According to r²SCAN+U shifted to the HSE06 gap, tetragonal CrIrSbO6 (space group P4_2nm, no. 102) has a refractive index at 589 nm (E ⊥ c) of 1.87 and a refractive index for 589 nm light polarised parallel to the c-axis of 1.67.

According to r²SCAN+rVV10, CsScGeBr6 (space group P312) has an EFG tensor eigenvalue V_zz for Cs of -5.54 ×10²¹ V/m², an EFG asymmetry (Cs) of 0.00, a magnitude of e²qQ/h at the Cs site of 0.460 MHz, a highest ν_NQR(Cs) of 0.099 MHz, an EFG tensor eigenvalue V_zz for Sc of -0.184 ×10²¹ V/m² and an EFG asymmetry (Sc) of 0.00.

At the DFT-r2SCAN level, tetragonal MoIr5Al4 (space group P4/mmm, no. 123) shows an incompressibility of 268 GPa.

According to r²SCAN+U, spiroffite (Mn2Te3O8) has a B/G ratio of 1.77, a v_l of 3.91 km s⁻¹, a speed of sound (transverse waves) of 2.22 km s⁻¹, an average sound velocity of 2.47 km s⁻¹, a θ_Debye of 292 K and a minimum lattice thermal conductivity of 0.73 W/mK.

At the DFT-r2SCAN level, orthorhombic LaWO4Cl (space group Pnma, no. 62) shows a calculated logarithmic volume derivative of the minimum direct bandgap of -4.20 eV and a bulk modulus −V(∂P/∂V) of 74.5 GPa.

At the r²SCAN+U level, cubic YAg3Ni4O12 (space group Im-3, no. 204) shows an absorption cross section per particle volume (C_abs/V) for a small sphere immersed in water, 400 to 700 nm of 15 μm²/μm³ and an absorption cross section per particle volume (C_abs/V) for a small sphere immersed in water, 700 to 1350 nm of 11 μm²/μm³.

At the DFT-r2SCAN level, BaZn2InSn (space group P4/nmm) shows a CIE 1976 lightness of 78, an a* of -1, a colour coordinate b* of -4 and a chroma C* of 4.

According to DFT-r2SCAN, monoclinic Hf2Cu (space group C2/m, no. 12) has a ρ × λ (worst axis) of 27.5 ×10⁻¹⁶ Ω m².

At the DFT-r2SCAN level, hexagonal TiCo6As4 (space group P-6m2, no. 187) shows a per-atom electron population of the occupied Ti(3d) states of 2.9, an occupied Ti 3d band center relative to the Fermi level of -2.22 eV, a per-atom electron population of the occupied Co(3d) states of 7.9, an occupied Co 3d band center relative to the Fermi level of -2.16 eV, a per-atom electron population of the occupied As(4s) states of 1.6 and an occupied As 4s band center relative to the Fermi level of -12.83 eV.

According to DFT-r2SCAN, tetragonal YRh2Ga2 (space group P4/nmm, no. 129) has a real dielectric function ε_1(633 nm) of -3.2 and an ε″(633 nm) of 16.

According to r²SCAN+SOC, hexagonal LuFe4B (space group P6/mmm, no. 191) has a magneto-crystalline anisotropy energy density K_MCA of -1.30 MJ/m³, an anisotropy energy E_ani of -0.15 meV per magnetic atom and a spin part of the magnetisation of 1.28 T. In the lab, it shows a magnetic anisotropy constant of 0.56 MJ/m³ and a saturation moment per atom of 0.87 μB (CeCo4B type, 4.2 K).

According to DFT-r2SCAN, tetragonal Y2Rh3IrGa4 (space group P-4m2, no. 115) has a real dielectric function ε_1(633 nm) of -3.1 and an ε″(633 nm) of 16.